S incorporated on the O sublattice ($\mathrm{S_{O}}$) in WO(P$_2$O$_7$) (C2/m, no. 12) (most favourable growth environment for this defect, position 4i, (x, y, z) = (0.01, 0, 0.76)) was studied in r2SCAN+rVV10 with HSE06 band edges (remark: further charges may be stable), where its formation energy with the Fermi level at midgap equals 0.55 eV.

Within DFT-r2SCAN, α-copper(II) orthovanadate(010) surface (outermost layer a half-occupied layer of Cu, subsurface O) is found to have a shift of the outer Cu atoms toward the vacuum, relative to the slab midplane of -1.06 Å.

Within DFT-r2SCAN, the (001) facet of Bi$_3$PtO$_7$ (bismuth platinum oxide) (C222$_1$, no. 20) (outermost layer Bi$_2$O$_3$, subsurface 2 O) is found to have an electron work function of 4.68 eV.

Within DFT-r2SCAN, the (100) surface of LiSrBO3 (P21/c) (ending in O over Li, from the bulk band edges) is found to have a VBM depth below vacuum of 5.89 eV.

Within r2SCAN with HSE06 band edges, O vacancy in Sr2MgMoO6 (I4/m) (site 8h at 0.22 0.29 0, in the growth that favours it most) (remark: further charges may be stable) is found to have a formation energy with the Fermi level at midgap of -1.52 eV.

Within DFT-HSE06, the H–Mg complex ($\mathrm{H_{i}}$–$\mathrm{Mg_{Al}}$) in sapphire (alumina) (remark: shallow levels aren't counted) is found to have a max. stable charge state of 2 e and a lowest stable charge state q$_{min}$ of -2 e.

α-PbO2-type tin dioxide(010) surface (Pbcn, no. 60) (outermost layer 2 O, subsurface Sn, from the bulk band edges) was studied in DFT-r2SCAN, where its electron affinity (EA) equals 5.84 eV. In the lab, SnO2 (P42/mnm) shows an electron affinity of 4.9 eV.

A self-trapped electron polaron in BaAg$_2$SnSeS$_3$ (P1, no. 1) was studied in r2SCAN+rVV10 (remark: no self-trapped carrier was found), where its E$_{trap}$ equals 0.00 eV.

Within r2SCAN+rVV10 with HSE06 band edges, N on O's site in MoO3-II (P21/m) (site 2e at 0.23 0.25 0.45, in equilibrium with the phases into which the crystal would decompose) (remark: further charges may be stable) is found to have a formation energy (charge +3, Fermi level at VBM) of -0.84 eV, a formation energy (charge +2, Fermi level at VBM) of 0.86 eV, a formation energy (charge +1, Fermi level at VBM) of 2.50 eV and a formation energy (charge -1, Fermi level at VBM) of 6.66 eV.

ordered Mg$_{0.25}$Hg$_{0.75}$Se(101) surface (I$\bar{4}$2m, no. 121) (outermost layer a half-occupied layer of Hg, subsurface Se and Hg, from the bulk band edges) was studied in DFT-HSE06, where its electron affinity (EA) equals 5.67 eV.

Mn$_2$Br$_3$F (C2/m, no. 12) was studied in r2SCAN+U+rVV10, where its monolayer electron affinity equals 3.06 eV, its layer thickness between outermost atomic planes equals 4.39 Å, its interlayer d-spacing of the bulk equals 6.95 Å and its d$_{min}$ (interlayer, atom to atom) equals 3.71 Å.

Within r2SCAN with HSE06 band edges, Pb incorporated on the Bi sublattice ($\mathrm{Pb_{Bi}}$) in Bi$_{12}$SnO$_{20}$ (bismuth tin oxide) (I23, no. 197) (defect formation energy minimized over growth conditions) is found to have a formation energy with the Fermi level at midgap of 0.34 eV.